LAK on r2SCAN geometries predicts that arsenic-doped 4H-SiC (P6_3mc) containing 1.3×10²¹ cm⁻³ of substitutional As_C (2.78% of that sublattice) (periodic array of neutral dopants, site beside 4 Si (hexagonal), at the undoped r2SCAN lattice, site symmetry 3m, no spin-orbit coupling) (remark: not checked against measurements; another form is close in energy, and other methods may prefer it) has a root-mean-square matrix element for electron scattering by dopants, multiplied by the cell volume, at wavevector transfer 0.79 Å⁻¹ and 0.40 eV from the band edge of 87 eV Å³.

r2SCAN with HSE06 band edges gives Ru substituting for Hf (Ru_Hf) in monoclinic HfO₂ (in the growth that favours it most, with chemical potentials relative to the elements of 0 eV for Ru and -7.82 eV for Hf) (remark: not checked against measurements) a formation energy (charge +2, Fermi level at VBM) of -1.18 eV, a formation energy (charge +1, Fermi level at VBM) of -0.48 eV, a formation energy (charge 0, Fermi level at VBM) of 1.52 eV, a formation energy (charge -1, Fermi level at VBM) of 4.33 eV, a formation energy (charge -2, Fermi level at VBM) of 8.32 eV and a formation energy (charge -3, Fermi level at VBM) of 13.45 eV.

HSE06-D3(BJ)//r2SCAN+rVV10 gives MoO2Cl2 adsorbed on a full inhibitor layer of acetylacetone (enol) (bound by Hacac + NH2* → C5H7O2* + NH3; 3.4 per nm²), less one molecule per cell, on a-Si₃N₄ slab terminated by NH₂ (4.3 nm⁻²) and NH (4.3 nm⁻²) (1.16 nm² cell) (remark: not checked against measurements; one patch of a glass that a learned potential made; the slab has a lower form) a molecular adsorption energy, E(surface + molecule) − E(surface) − E(molecule) of -0.95 eV.

r2SCAN-D4/SMD//B3LYP-D4 predicts that Br₂ + InCl₂(AsH₂)(H₂O) → AsH₂Br + InBrCl₂(H₂O) (in water) (undissociated molecules at 1 mol/L in pure water, no explicit solvent) (remark: checked against only a few measurements) has a reaction free energy at 25 °C of -185.4 kJ/mol.

DFT-r2SCAN predicts that S at the Rh(111)/TiN(111) coincidence interface with N-terminated TiN (substituting on the most open Rh site, one solute atom per 1.00 nm², matched at 16:13 surface cells, rotated by 13.9°, TiN strained by -0.4% and -0.4%) (remark: not checked against measurements; an idealized interface, with no sites tried inside the TiN) has an E_seg vs. substitutional solute in bulk Rh (E_seg < 0: segregation favored) of -0.13 eV.

ωB97M-V//ωB97X-D3(BJ) gives dissociative electron attachment to gas-phase SiH₂Br yielding H⁻ and SiHBr (remark: not checked against measurements) a reaction threshold energy from thermochemistry at 0 K of 1.61 eV.

RPBE//rev-vdW-DF2 predicts that the reaction CO₂* → CO* + O* on Ru(0001) precovered with 5.9 CO per nm² (1.02 nm² cell) (remark: the reactant is unbound in this method, so this means little) has an activation energy from the adsorbed reactant of 0.17 eV.

RPBE//rev-vdW-DF2 predicts that AlHBr* on Mo(110) (remark: the same calculation in rev-vdW-DF2 missed its lab check; a bond is so stretched that an adsorbate may be little more than its pieces; some starts fell apart, so it may be short-lived) has a ΔE_form with Al(s) and HBr(g) as reference states of -2.13 eV.

LAK on r2SCAN geometries gives an O atom (bonded to 1 In, 1 Ga and 2 Zn; 3.25 Å from the defect) at an O vacancy (charge +2; the missing O was bonded to 1 In and 2 Zn; nearest metals In at 2.2 Å, Zn at 2.4 Å, Zn at 2.5 Å, Ga at 2.7 Å and Ga at 2.8 Å) in InGaZnO₄ (amorphous) (remark: such values missed their lab check; a learned potential made the glass) a ¹⁷O C_Q of -1.52 MHz.

r2SCAN+rVV10//PBE0-D3(BJ) predicts that the gas-phase reaction Al(CH3)2F → Al(CH3)2 + F (remark: not checked against measurements) has a reaction enthalpy at 298 K of 663.3 kJ/mol.

ωB97X-D3(BJ) predicts that gaseous SnCl4(NHMe2)⁺ (doublet, in loosely held pieces, cation of: tetrachloro(dimethylamine)tin) has a Sn partial atomic charge (Hirshfeld) of 0.59 e, a minimum Hirshfeld charge on a single Cl atom of -0.14 e, a most positive chlorine Hirshfeld atomic charge of -0.08 e, an integrated spin density on the Sn atom (Hirshfeld partitioning) of 0.00, a lowest integrated spin density on a single Cl atom (Hirshfeld partitioning) of 0.00 and a highest chlorine atomic spin population (Hirshfeld) of 0.01.

r2SCAN+rVV10 gives the reaction Al(acac)3* → Al vacancy + Al(acac)3(g) at a top Al atom (originally bonded to 3 F and 3 O) on fluorinated α-phase Al₂O₃(0001) with 10.2 F per square nanometre (in a rebuilt form of the surface, 1.37 nm² cell) (remark: not checked against measurements; a state may be metastable; crowded by its periodic images; the starting site has a lower form; the surface has many rebuilt forms, and lower ones may exist) an E_des(etch product) of 5.56 eV.

ωB97M-V//ωB97X-D3(BJ) predicts that the reactant complex of the gas-phase ligand exchange Pt(CH3)2(cod) + BH3 → PtH(CH3)(cod) + BH2CH3 (singlet; cod: 1,5-cyclooctadiene) (remark: not checked against measurements) has an enthalpy at 298 K with respect to the infinitely separated reactants of -36.2 kJ/mol.

r2SCAN+rVV10 gives CH₂ on amorphous SiO₂ with 4.1 OH/nm² (coverage 0.69 per nm², intact) (remark: one small patch, and a learned potential made the glass; the surface is metastable, as it has a lower form; at best metastable, as a reacted form is lower in r2SCAN+rVV10) a shortest nonbonded distance from H of the adsorbed species to O of the substrate surface of 2.46 Å and a maximum adsorption-induced C–H bond length change of 0.002 Å.

r2SCAN with HSE06 band edges predicts that B substituting for Se (B_Se) in zinc-blende ZnSe (F4̄3m) (in the growth that favours it most, with chemical potentials relative to the elements of 0 eV for B and -1.7 eV for Se) (remark: not checked against measurements) has a formation energy (charge +1, Fermi level at VBM) of 3.56 eV, a formation energy (charge 0, Fermi level at VBM) of 4.19 eV, a formation energy (charge -1, Fermi level at VBM) of 5.27 eV, a formation energy (charge -2, Fermi level at VBM) of 7.10 eV and a formation energy ΔEf with the Fermi level at the center of the bandgap of 4.06 eV.

r2SCAN+rVV10 gives Se substitutional at the W site of freestanding single-layer 2H-WSe₂ a stable defect charge q (EF = midgap) of 0.00 e.

rev-vdW-DF2 gives the reaction AlH(CH3)2* → Al(CH3)2* + H* on Al/Ni-terminated NiAl(110) (remark: this method puts whole depositions too far uphill) a reaction energy with each species adsorbed separately of -0.10 eV.

RPBE on r2SCAN+rVV10 geometries predicts that a capacitor at V = 0 (film: wurtzite Zn₀.₆₇Mg₀.₃₃O (0001), both electrodes: NbN (111) with Nb termination) (8 cation planes thick, ordered alloy with zigzag chains of the rarer cation, rock-salt NbN strained to fit the film, single domain) (remark: the same calculation in r2SCAN+rVV10 missed its lab check; an interface reacted; carriers spilled into the film in r2SCAN+rVV10, so barriers and fields reflect a pinned band edge, not the interface; includes any change in the interface's bonding) has an electron barrier with polarization pointing away from the electrode minus that with it pointing toward the electrode of 0.67 eV.

ωB97M-V/SMD//B3LYP-D4 predicts that the aqueous cleavage of the Si-N bond of SiF2-NH in the ring SiF2NH(SiH2NH)2 (a cluster model of silicon nitride) by HF with H3O⁺ (3 further explicit waters, etchant at 1 mol/L, its parts already together, associative path) (remark: this method missed its lab check; the change with temperature is unreliable; rough, as its top isn't a saddle; ωB97M-V's Si-N barriers are far below those from measured etch rates) has an activation free energy at 80 °C (largest rise from the reactants or any earlier minimum) of 39.4 kJ/mol and a per-bond log10 TST rate (rate in s⁻¹) for 1 M preassociated etchant at T = 80 °C of 7.0.

r2SCAN+rVV10 gives a surface Si atom (bonded to 3 Si, and to Si of the adsorbate; level with the adsorbate-free surface's top heavy atom) beside the adsorbed product of the step Si-H* + Si2Cl6 → Si-Si(SiCl3)Cl2* + HCl (SiCl3 = trichlorosilyl) on H–Si(100)(2×1) with one Si–H bond per dimer atom (coverage 0.85 per nm²) (remark: the product may have lower forms) a lower end of the Si–Si bond-length range of 2.36 Å, a largest bond length d(Si–Si) of 2.42 Å and a surface–adsorbate Si–Si bond distance of 2.35 Å.

DFT-r2SCAN gives Cu diffusion via vacancies in NbC (Fm3̄m) (on C's site, paired with a vacancy of C, rich limits set by the pure elements or spontaneous vacancies, ignoring other compounds) (remark: this method missed its lab check; diffusion in real samples may be far faster) a Q with thermal equilibrium vacancies (Nb-rich limit) of 2.69 eV and a Q with thermal equilibrium vacancies (C-rich limit) of 2.75 eV.

r2SCAN+rVV10 predicts that a 4-atom Cu cluster on W(110), with half a layer of O in threefold hollows (2×1) (remark: this method missed its lab check; reactions weren't searched for, so a lower one may exist) has an energy of a surface-bond-breaking form relative to the ground-state intact form of -0.03 eV.

PBE0-D3(BJ)//ωB97X-D3(BJ) gives Cl⁺ fragment ion production via e⁻ + GaCl₂(NH₃) → GaCl(NH₃) + Cl⁺ + 2e⁻ in the gas phase (remark: not checked against measurements) a reaction threshold energy from thermochemistry at 0 K of 15.60 eV.

r2SCAN+rVV10 gives Ca-substituted polar orthorhombic Hf₀.₅Zr₀.₅O₂ with Ca on 3.12% of cation sites and 1.56% of the O sites vacant to compensate it ((111) film at +3% biaxial strain, one quasi-random Zr16Hf15CaO63 cell, uniform polarization reversal with oxygen crossing the cation planes, through Pbcm) an average anion displacement relative to the cations of 0.805 Å and an effective anion charge averaged over the switching path of -2.02 e.